A Ga atom (bonded to 4 O; 3.74 Å from the defect) at interstitial H (charge -1; as H on metal; nearest metals Ga at 1.6 Å, Ga at 2.5 Å, Ga at 3.0 Å, Ga at 3.2 Å and Ga at 3.3 Å) in amorphous Ga2O3 was studied in HSE06 on r2SCAN geometries (remark: such values missed their lab check; a learned potential made the glass; usually not the lowest form at this charge; includes a lasting rearrangement of the glass), where its C_Q (e²qQ/h) of ⁷¹Ga equals -14.2 MHz. Within HSE06 on r2SCAN geometries, a Ga atom (bonded to 4 O; 3.14 Å from the defect) at an O vacancy (charge +2; the missing O was bonded to 4 Ga; nearest metals Ga at 2.2 Å, Ga at 2.3 Å, Ga at 3.1 Å, Ga at 3.1 Å and Ga at 3.1 Å) in a-InGaO (In:Ga = 1:5) (remark: such values missed their lab check; a learned potential made the glass; includes a lasting rearrangement of the glass) is found to have a C_Q (e²qQ/h) of ⁷¹Ga of 32.2 MHz. A Ga atom (bonded to 4 O; 3.96 Å from the defect) at interstitial H (charge -1; as a hydroxyl; nearest metals Ga at 2.6 Å, Ga at 2.6 Å, Ga at 2.8 Å, Ga at 3.4 Å and Zn at 3.4 Å) in amorphous oxide with a metal composition of In:Ga:Zn = 2:3:1 was studied in DFT-r2SCAN (remark: such values missed their lab check; a learned potential made the glass; it may ionize in a larger cell; metals trap two of the electrons, and in HSE06 such forms are almost never as stable as charge +1), where its C_Q (e²qQ/h) of ⁷¹Ga equals 17.2 MHz and its EFG asymmetry parameter η equals 0.59. A Ga atom (bonded to 5 O at 1.83 to 2.05 Å) (the higher in coupling of 2 such) in amorphous Ga-Zn oxide (Ga:Zn = 5:1) (defect-free, quenched sample 8) was studied in HSE06 on r2SCAN geometries (remark: such values missed their lab check; a learned potential made the glass), where its C_Q (e²qQ/h) of ⁷¹Ga equals -16.1 MHz. A Ga atom (neighbours O at 1.82, 1.83 and 1.94 Å; H at 1.60 Å; nearest metal Zn at 2.79 Å; 1.6 Å from the defect) at an O vacancy holding two H (charge 0; as two H on metals; the missing O was bonded to 2 Ga and 2 Zn; nearest metals Ga at 2.2 Å, Ga at 2.4 Å, Zn at 2.5 Å, Zn at 2.6 Å and Ga at 3.6 Å) in a-GaZnO (Ga:Zn = 2:1) was studied in LAK on r2SCAN geometries (remark: such values missed their lab check; a learned potential made the glass), where its C_Q (e²qQ/h) of ⁷¹Ga equals 26.1 MHz and its EFG asymmetry parameter η equals 0.45. A Ga atom (bonded to 4 O; to 5 O without the defect; 2.31 Å from the defect) at an O vacancy holding one H (charge -1; as H on metal; the missing O was bonded to 2 In and 2 Ga; nearest metals Ga at 1.6 Å, Ga at 1.7 Å, In at 2.5 Å, In at 2.9 Å and In at 3.5 Å) in amorphous oxide with a metal composition of In:Ga:Zn = 3:2:1 was studied in LAK on r2SCAN geometries (remark: such values missed their lab check; a learned potential made the glass; metals trap two of the electrons, and in HSE06 such forms are almost never as stable as charge +1; includes a lasting rearrangement of the glass), where its C_Q (e²qQ/h) of ⁷¹Ga equals 22.8 MHz. Within DFT-r2SCAN, a Ga atom (bonded to 5 O; 3.09 Å from the defect) at an O vacancy holding one H (charge -1; as H on metal; the missing O was bonded to 3 Ga; nearest metals Ga at 2.0 Å, Ga at 2.0 Å, Ga at 2.6 Å, In at 3.2 Å and Ga at 3.3 Å) in amorphous In-Ga oxide (In:Ga = 1:2) (remark: such values missed their lab check; a learned potential made the glass; metals trap two of the electrons, and in HSE06 such forms are almost never as stable as charge +1) is found to have a C_Q (e²qQ/h) of ⁷¹Ga of 15.7 MHz and an EFG asymmetry parameter η of 0.31. Within HSE06 on r2SCAN geometries, a Ga atom (bonded to 5 O at 1.92 to 2.04 Å) in amorphous oxide with a metal composition of In:Ga:Zn = 1:2:1 (pristine, quenched model 8) (remark: such values missed their lab check; a learned potential made the glass) is found to have a C_Q (e²qQ/h) of ⁷¹Ga of 21.0 MHz. Within DFT-r2SCAN, a Ga atom (bonded to 4 O; 3.00 Å from the defect) (the higher in coupling of 2 such) at interstitial H (charge -1; as a hydroxyl; nearest metals Zn at 2.2 Å, Zn at 2.4 Å, Ga at 2.5 Å, Ga at 3.0 Å and Ga at 3.0 Å) in a-GaZnO (Ga:Zn = 1:1) (remark: such values missed their lab check; a learned potential made the glass; metals trap two of the electrons; includes a lasting rearrangement of the glass) is found to have a C_Q (e²qQ/h) of ⁷¹Ga of 16.9 MHz and an EFG asymmetry parameter η of 0.84.